Relaxed structures from a DFT study of Be on Al's site at the Al core of the perfect 60° dislocation in AlAs (F-43m)

They can include metastable forms and reference structures, such as a clean host or a free molecule. Learned potentials proposed many of the starting structures, and made any amorphous part.

The defect in the dipole's cell (Al287As288Be, charge -1), relaxed in r2SCAN:
576
Lattice="18.933 -19.7561 -0.9002 22.6942 19.7561 0.4501 0 0 16.0645" pbc="T T T"
As 24.863 -0.426 -0.272
As 23.03 -3.703 -0.022
Al 18.334 -2.873 -0.031
Al 25.342 -2.862 -0.018
As 20.886 -6.992 0.146
Al 23.196 -6.168 0.117
As 16.092 -3.747 0.068
As 30.341 -3.44 0.14
As 20.658 -16.875 0.216
Al 23.031 -16.04 0.21
As 23.201 -13.57 0.232
Al 25.562 -12.774 0.24
As 25.619 -10.281 0.212
Al 20.938 -9.456 0.214
Al 27.962 -9.442 0.244
As 27.971 -6.923 0.173
Al 16.267 -6.191 0.22
Al 30.307 -5.992 0.231
Al 16.103 -16.061 0.287
As 16.278 -13.603 0.339
Al 18.583 -12.754 0.271
As 18.632 -10.293 0.268
Al 14.067 -9.494 0.395
As 14.01 -7.064 0.4
Al 11.625 -3.01 0.428
As 11.119 -0.629 0.354
As 11.781 -10.312 0.523
Al 32.85 -2.703 0.482
Al 9.462 -6.377 0.63
As 40.479 -0.442 0.606
As 7.142 -7.061 0.738
Al 35.811 0.455 0.713
As 9.451 -3.992 0.758
As 36.483 2.854 0.813
Al 5.161 -2.844 0.893
As 33.31 -0.267 0.88
Al 34.485 7.029 0.919
Al 32.208 3.903 1.002
As 32.176 6.314 1.028
As 5.736 -0.427 1.086
Al 8.178 0.339 1.084
Al 1.214 0.445 1.053
As 8.851 2.757 1.133
As 29.976 3.017 1.131
Al 29.846 10.282 1.116
Al 11.357 3.462 1.245
As 11.331 6.011 1.226
Al 27.582 7.088 1.177
As 13.674 9.456 1.235
As 27.541 9.51 1.204
As 25.332 6.181 1.298
Al 13.664 6.936 1.292
As 20.683 9.449 1.329
Al 16.022 10.279 1.304
Al 22.992 10.29 1.302
As 16.091 12.764 1.306
As 23.046 12.75 1.334
Al 25.353 13.609 1.294
As 16.253 2.845 1.42
Al 18.565 3.687 1.448
Al 25.478 3.731 1.367
As 18.414 6.155 1.363
Al 20.726 6.985 1.356
Al 18.451 13.57 1.35
As 18.656 16.032 1.41
As 25.532 16.064 1.377
Al 21.029 16.881 1.419
As 14.418 -0.525 1.522
As 23.227 2.859 1.453
Al 16.663 0.392 1.623
As 21.366 -0.438 1.701
As 28.393 -0.336 1.71
Al 23.633 0.42 1.683
As 19.522 -3.714 1.999
As 26.628 -3.647 2.031
Al 21.803 -2.877 1.956
As 24.407 -6.974 2.139
Al 19.706 -6.17 2.147
Al 14.918 -2.913 2.056
Al 28.972 -2.747 2.084
Al 19.541 -16.038 2.231
Al 22.05 -12.743 2.241
As 22.108 -10.273 2.223
Al 24.438 -9.453 2.211
As 17.424 -7.016 2.228
Al 26.735 -6.127 2.159
As 17.211 -16.904 2.271
As 19.722 -13.577 2.269
As 29.125 -10.323 2.268
Al 17.486 -9.467 2.281
As 31.485 -6.887 2.265
Al 30.399 0.908 2.321
Al 15.175 -12.757 2.361
As 15.2 -10.313 2.389
Al 12.865 -6.265 2.425
Al 33.868 -6.129 2.405
As 12.741 -3.846 2.417
As 34.041 -3.655 2.444
Al 36.47 -2.862 2.521
Al 10.632 -9.535 2.551
As 10.605 -7.131 2.613
As 37.034 -0.442 2.614
Al 39.395 0.42 2.612
Al 6.052 -6.217 2.77
Al 8.445 -3.105 2.804
Al 35.455 3.752 2.846
As 6.132 -3.782 2.878
Be 32.782 0.739 2.942
As 35.576 6.188 2.909
As 33.19 2.939 2.971
Al 31.032 7.106 3.043
As 9.011 -0.731 3.108
As 2.285 -0.408 3.062
Al 4.668 0.441 3.093
As 5.237 2.872 3.116
Al 7.672 3.628 3.138
Al 28.806 3.924 3.108
As 30.999 9.516 3.102
As 7.786 6.122 3.154
As 28.734 6.332 3.161
Al 10.161 6.905 3.216
Al 12.51 10.339 3.225
Al 26.416 10.314 3.233
As 12.664 2.732 3.284
As 14.886 6.131 3.321
Al 24.183 7.007 3.31
As 17.194 9.449 3.321
As 24.129 9.46 3.302
Al 19.526 10.273 3.338
As 26.442 12.753 3.287
Al 13.131 0.266 3.431
As 26.638 2.889 3.359
Al 14.993 3.644 3.391
Al 22.059 3.701 3.449
As 21.896 6.16 3.367
Al 17.218 6.97 3.36
As 19.592 12.74 3.358
Al 21.922 13.581 3.353
As 22.126 16.041 3.421
Al 24.464 16.916 3.4
As 19.775 2.861 3.478
As 17.892 -0.438 3.675
As 24.835 -0.431 3.719
Al 20.165 0.414 3.676
Al 27.082 0.455 3.652
As 23.028 -3.704 3.993
Al 18.335 -2.872 3.985
Al 25.338 -2.86 3.994
Al 23.195 -6.167 4.132
As 16.094 -3.745 4.084
As 30.387 -3.413 4.144
As 20.656 -16.875 4.232
Al 23.031 -16.04 4.226
As 23.202 -13.569 4.248
As 25.623 -10.277 4.227
Al 20.94 -9.454 4.229
As 20.886 -6.991 4.162
As 27.982 -6.913 4.187
Al 16.269 -6.189 4.236
Al 30.322 -5.973 4.244
Al 16.123 -16.056 4.293
Al 18.589 -12.75 4.285
Al 25.563 -12.772 4.256
As 18.635 -10.291 4.283
Al 27.967 -9.434 4.259
As 16.288 -13.6 4.352
Al 14.069 -9.489 4.41
As 14.012 -7.06 4.416
Al 11.624 -3.01 4.444
Al 32.952 -2.713 4.443
As 11.118 -0.629 4.371
As 11.783 -10.301 4.539
Al 9.461 -6.377 4.647
As 40.457 -0.433 4.63
As 33.684 -0.349 4.62
Al 36.017 0.407 4.655
As 7.141 -7.062 4.756
As 9.45 -3.992 4.775
As 36.524 2.843 4.811
Al 5.161 -2.843 4.91
Al 34.484 7.042 4.929
Al 32.179 3.946 4.96
As 32.17 6.35 5.029
As 5.738 -0.427 5.104
Al 8.18 0.339 5.101
Al 1.202 0.445 5.075
As 8.851 2.758 5.149
As 29.903 3.173 5.107
Al 29.847 10.28 5.133
As 11.332 6.012 5.242
Al 27.591 7.074 5.201
As 27.544 9.5 5.226
Al 30.462 0.81 5.271
Al 11.358 3.463 5.261
As 25.335 6.182 5.311
Al 13.664 6.937 5.308
As 20.684 9.448 5.345
As 13.675 9.457 5.252
Al 16.022 10.283 5.322
Al 22.992 10.29 5.318
As 16.087 12.77 5.325
Al 25.353 13.61 5.31
As 16.253 2.845 5.436
Al 25.483 3.733 5.355
As 18.415 6.154 5.379
Al 20.726 6.984 5.371
As 23.047 12.75 5.351
Al 18.447 13.575 5.369
As 18.649 16.04 5.431
As 25.533 16.065 5.394
Al 21.024 16.887 5.438
As 14.417 -0.525 5.538
As 23.233 2.859 5.466
Al 18.565 3.687 5.464
Al 16.663 0.392 5.638
As 21.377 -0.434 5.72
As 28.339 -0.336 5.674
Al 23.649 0.421 5.699
As 19.524 -3.711 6.015
As 26.633 -3.646 6.04
Al 21.805 -2.874 5.972
Al 14.918 -2.913 6.072
Al 28.973 -2.728 6.059
Al 19.543 -16.038 6.25
As 22.109 -10.272 6.239
Al 24.439 -9.452 6.226
As 17.427 -7.012 6.244
As 24.409 -6.973 6.154
Al 19.708 -6.167 6.163
Al 26.737 -6.125 6.172
As 17.213 -16.904 6.289
As 19.723 -13.576 6.286
Al 22.051 -12.742 6.257
As 29.126 -10.322 6.283
Al 17.491 -9.463 6.296
As 31.485 -6.884 6.281
Al 15.184 -12.748 6.372
As 15.205 -10.306 6.403
Al 12.864 -6.266 6.441
Al 33.865 -6.121 6.427
As 12.74 -3.847 6.433
As 34.031 -3.642 6.479
Al 36.464 -2.861 6.547
Al 10.63 -9.537 6.567
As 10.604 -7.133 6.63
Al 32.627 0.666 6.598
As 37.03 -0.443 6.685
Al 39.393 0.42 6.662
Al 6.052 -6.216 6.786
Al 8.444 -3.104 6.82
Al 35.491 3.767 6.828
As 6.131 -3.781 6.895
As 33.205 3.039 6.94
As 35.588 6.201 6.913
As 9.01 -0.731 7.126
As 2.284 -0.409 7.078
Al 4.666 0.441 7.108
As 5.237 2.872 7.133
Al 28.786 3.884 7.146
Al 31.03 7.098 7.06
As 30.997 9.51 7.121
Al 7.672 3.628 7.154
As 7.786 6.122 7.17
As 28.74 6.303 7.196
Al 10.161 6.906 7.231
Al 12.511 10.341 7.24
Al 26.415 10.317 7.247
As 12.665 2.732 7.3
As 14.887 6.131 7.337
Al 24.183 7.005 7.325
As 17.195 9.449 7.338
As 24.129 9.459 7.318
As 26.441 12.756 7.303
Al 13.132 0.266 7.447
As 26.61 2.907 7.381
Al 14.994 3.644 7.407
As 21.896 6.16 7.383
Al 17.219 6.971 7.376
Al 19.526 10.273 7.355
As 19.592 12.741 7.374
Al 21.922 13.582 7.369
As 22.126 16.042 7.437
Al 24.464 16.915 7.417
As 19.776 2.861 7.493
Al 22.061 3.702 7.461
Al 27.122 0.506 7.64
As 17.892 -0.438 7.69
As 24.876 -0.421 7.736
Al 20.164 0.413 7.689
As 23.034 -3.699 8.008
Al 18.335 -2.872 8.001
Al 25.346 -2.857 8.003
Al 23.198 -6.165 8.147
As 16.093 -3.745 8.099
Al 23.032 -16.039 8.244
As 25.621 -10.279 8.243
Al 20.941 -9.453 8.245
As 20.889 -6.989 8.178
As 27.975 -6.919 8.202
As 30.352 -3.423 8.155
As 20.659 -16.874 8.25
Al 16.119 -16.059 8.306
As 23.202 -13.569 8.265
Al 18.588 -12.751 8.3
Al 25.562 -12.773 8.272
As 18.635 -10.291 8.299
Al 27.965 -9.438 8.275
Al 16.268 -6.19 8.252
Al 30.311 -5.981 8.258
As 16.285 -13.6 8.367
Al 14.068 -9.491 8.425
As 14.011 -7.062 8.432
As 11.118 -0.629 8.387
Al 11.625 -3.009 8.46
Al 32.882 -2.74 8.471
As 11.782 -10.308 8.553
Al 9.462 -6.377 8.663
As 40.474 -0.438 8.658
As 33.479 -0.323 8.683
Al 35.905 0.438 8.67
As 7.142 -7.062 8.771
As 9.451 -3.992 8.79
As 36.505 2.851 8.821
Al 5.16 -2.844 8.928
Al 34.487 7.033 8.94
Al 32.191 3.928 8.98
As 32.172 6.333 9.045
As 5.732 -0.427 9.123
Al 8.175 0.339 9.118
Al 1.211 0.446 9.096
As 29.925 3.123 9.135
Al 29.847 10.281 9.148
As 8.849 2.757 9.166
Al 27.585 7.085 9.212
As 27.543 9.508 9.241
Al 11.357 3.463 9.277
As 11.331 6.012 9.258
As 25.333 6.184 9.331
Al 13.664 6.937 9.324
As 13.674 9.458 9.267
Al 16.021 10.283 9.338
Al 22.993 10.29 9.335
As 16.087 12.77 9.341
Al 25.353 13.607 9.329
Al 25.468 3.736 9.388
As 18.416 6.156 9.397
Al 20.728 6.985 9.389
As 20.684 9.45 9.363
As 23.046 12.75 9.369
Al 18.448 13.572 9.386
As 25.53 16.063 9.413
As 16.256 2.845 9.452
As 23.223 2.857 9.484
Al 18.568 3.688 9.481
As 18.652 16.034 9.45
Al 21.026 16.884 9.456
As 14.419 -0.524 9.554
As 21.376 -0.436 9.731
As 28.274 -0.369 9.731
Al 16.665 0.392 9.655
Al 23.647 0.419 9.702
As 19.524 -3.711 10.031
Al 21.806 -2.876 9.986
As 26.627 -3.653 10.059
Al 14.919 -2.913 10.088
Al 28.974 -2.761 10.103
Al 30.24 0.934 10.079
Al 24.438 -9.455 10.242
As 24.405 -6.976 10.17
Al 19.708 -6.168 10.178
Al 26.734 -6.132 10.189
As 17.206 -16.904 10.304
Al 19.538 -16.038 10.264
As 19.721 -13.577 10.302
Al 22.049 -12.743 10.273
As 22.107 -10.273 10.255
As 29.125 -10.323 10.3
Al 17.491 -9.463 10.312
As 17.426 -7.012 10.259
As 31.482 -6.885 10.296
Al 15.187 -12.745 10.389
As 15.205 -10.305 10.42
Al 33.863 -6.124 10.442
As 12.741 -3.847 10.449
Al 12.864 -6.266 10.457
As 34.024 -3.643 10.488
Al 10.633 -9.537 10.582
As 10.605 -7.133 10.645
Al 36.458 -2.862 10.559
As 36.989 -0.434 10.669
Al 39.37 0.422 10.661
Al 6.054 -6.22 10.804
Al 8.446 -3.106 10.836
Al 32.644 0.692 10.808
As 6.133 -3.785 10.91
Al 35.513 3.777 10.853
As 35.589 6.206 10.932
As 33.223 3.06 10.974
As 9.012 -0.732 11.14
As 2.277 -0.407 11.105
Al 4.663 0.441 11.13
Al 31.035 7.1 11.074
As 31 9.511 11.136
As 5.234 2.872 11.151
Al 7.671 3.628 11.171
Al 28.78 3.925 11.151
As 7.785 6.121 11.187
As 28.736 6.33 11.209
Al 10.16 6.905 11.248
As 12.665 2.732 11.316
Al 24.185 7.005 11.346
As 24.131 9.457 11.336
Al 12.509 10.34 11.257
Al 26.419 10.308 11.27
As 26.444 12.749 11.321
As 26.616 2.904 11.399
Al 14.994 3.644 11.422
As 14.886 6.132 11.352
As 21.899 6.158 11.4
Al 17.218 6.973 11.393
As 17.192 9.453 11.355
Al 19.525 10.275 11.372
As 19.589 12.743 11.394
Al 21.92 13.583 11.387
Al 24.46 16.917 11.435
Al 13.133 0.266 11.463
As 19.777 2.86 11.512
Al 22.062 3.699 11.484
As 22.121 16.043 11.459
As 17.896 -0.438 11.707
Al 20.171 0.413 11.707
Al 27.051 0.485 11.695
As 24.824 -0.436 11.762
As 23.027 -3.706 12.025
Al 18.336 -2.872 12.017
Al 25.338 -2.867 12.024
As 16.094 -3.745 12.116
As 20.885 -6.992 12.194
As 27.974 -6.921 12.22
Al 23.195 -6.17 12.164
As 30.359 -3.427 12.185
As 20.647 -16.875 12.268
Al 16.123 -16.057 12.327
Al 23.025 -16.041 12.26
As 23.198 -13.57 12.281
Al 18.588 -12.751 12.317
Al 25.56 -12.775 12.289
As 18.634 -10.291 12.315
As 25.62 -10.281 12.26
Al 20.939 -9.456 12.262
Al 27.964 -9.441 12.291
Al 16.269 -6.19 12.268
Al 30.312 -5.989 12.279
As 16.285 -13.599 12.385
Al 14.069 -9.491 12.442
As 14.011 -7.062 12.448
As 11.119 -0.63 12.402
Al 11.624 -3.011 12.476
Al 32.901 -2.759 12.5
As 11.782 -10.306 12.57
Al 9.462 -6.38 12.679
As 40.424 -0.427 12.681
Al 35.955 0.428 12.707
As 7.143 -7.068 12.789
As 9.451 -3.994 12.807
As 33.578 -0.369 12.775
As 36.515 2.85 12.845
Al 5.163 -2.844 12.941
Al 32.186 3.94 13.013
Al 34.487 7.036 12.96
As 5.741 -0.429 13.135
Al 8.182 0.339 13.132
Al 1.183 0.447 13.115
As 29.915 3.138 13.134
As 32.17 6.342 13.065
As 8.852 2.757 13.181
Al 29.85 10.273 13.169
Al 11.359 3.463 13.293
As 11.332 6.012 13.274
Al 13.664 6.937 13.34
Al 27.596 7.065 13.251
As 13.674 9.459 13.283
As 27.548 9.492 13.265
Al 25.353 13.61 13.341
Al 25.482 3.734 13.415
As 18.414 6.154 13.41
As 25.336 6.182 13.352
Al 20.726 6.983 13.403
As 20.684 9.447 13.377
Al 16.019 10.29 13.356
Al 22.992 10.289 13.35
As 23.048 12.748 13.382
As 16.08 12.781 13.364
Al 18.443 13.58 13.404
As 25.534 16.064 13.424
As 16.253 2.844 13.468
As 23.234 2.858 13.507
Al 18.565 3.686 13.497
As 18.636 16.048 13.473
Al 21.014 16.889 13.475
As 14.418 -0.526 13.569
As 28.266 -0.374 13.745
Al 16.664 0.391 13.669
Al 23.646 0.421 13.745
As 21.375 -0.436 13.757
As 19.524 -3.712 14.048
Al 21.805 -2.876 14.005
Al 30.266 0.907 13.962
As 26.622 -3.656 14.077
Al 14.918 -2.915 14.104
Al 28.967 -2.765 14.125
As 24.403 -6.978 14.187
Al 19.707 -6.168 14.195
Al 26.731 -6.136 14.207
As 17.195 -16.905 14.331
Al 19.531 -16.04 14.286
As 19.717 -13.578 14.32
Al 22.047 -12.745 14.291
As 22.105 -10.275 14.272
As 29.124 -10.324 14.317
Al 17.49 -9.463 14.329
Al 24.436 -9.457 14.259
As 17.426 -7.013 14.276
As 31.481 -6.888 14.316
Al 15.185 -12.747 14.407
As 15.204 -10.306 14.436
Al 12.863 -6.268 14.473
Al 33.857 -6.114 14.473
As 12.74 -3.849 14.465
As 34.005 -3.626 14.545
Al 10.631 -9.542 14.601
Al 36.442 -2.855 14.589
As 10.604 -7.137 14.663
Al 39.339 0.424 14.71
Al 6.053 -6.217 14.817
As 36.935 -0.422 14.756
Al 32.616 0.69 14.823
As 6.133 -3.782 14.926
Al 8.446 -3.105 14.852
Al 35.505 3.775 14.874
As 35.587 6.205 14.95
As 33.218 3.055 14.994
As 2.288 -0.41 15.104
Al 4.669 0.44 15.137
Al 31.039 7.087 15.107
As 9.012 -0.731 15.157
As 5.236 2.871 15.163
Al 7.672 3.628 15.186
Al 28.821 3.856 15.224
As 7.786 6.121 15.202
As 28.753 6.278 15.242
As 31 9.5 15.157
As 12.665 2.732 15.332
Al 10.16 6.904 15.264
Al 12.51 10.337 15.274
Al 26.412 10.32 15.278
As 26.441 12.757 15.333
As 26.629 2.897 15.427
Al 14.993 3.643 15.439
As 14.886 6.131 15.368
As 21.894 6.16 15.415
Al 17.218 6.97 15.407
Al 24.18 7.006 15.362
As 17.194 9.449 15.367
As 24.128 9.459 15.35
Al 19.526 10.272 15.385
As 19.593 12.739 15.403
Al 21.923 13.581 15.399
Al 24.465 16.914 15.446
Al 13.133 0.266 15.479
As 19.774 2.86 15.526
Al 22.058 3.702 15.499
As 22.128 16.039 15.465
As 17.888 -0.44 15.722
Al 20.159 0.412 15.723
Al 27.108 0.488 15.749
